crystal  symmetry  case  functional  remark  surface energy [J/m2]
SrCu2Si2  I4/mmm  (101) surface  r2SCAN  -  1.14
(210) cubic K3BaMg8Ga3F24 surface  Pm-3m  -  r2SCAN  perhaps lowered by a distortion  0.66
(310) tetragonal Sc5SiS4 surface  I4/m  -  r2SCAN  -  0.70
CoBe2Si3  I4cm  (100) surface, no spin  r2SCAN  -  1.02
HBO  Pmmn  (021) surface  r2SCAN+rVV10  perhaps lowered by a distortion  0.14
(0001) trigonal AgCd7Ga27Al5N32 surface  P3m1  -  r2SCAN  -  0.46
(210) cubic GdCo2 surface  Fd-3m  -  r2SCAN  -  1.56
(111) monoclinic MnFeSi2 surface  P21  -  r2SCAN  -  2.02
(0001) rhombohedral LiBeSb surface  R3m  -  r2SCAN+rVV10  -  0.70
(001) monoclinic ZnAs6 surface  Cm  -  r2SCAN  -  0.40
(001) tetragonal Cr3CN2 surface  P4/mmm  -  r2SCAN  -  0.21
(001) tetragonal Hg2Cd2ZnTe5 surface  I-4m2  -  r2SCAN+rVV10  may be polar  1.06